Ta3Sc2Zn (space group P4/mmm) was studied in PBEsol, where its incompressibility equals 131 GPa.
Within PBEsol, AuAgMg2Ba (space group #107) is found to have an incompressibility of 46 GPa.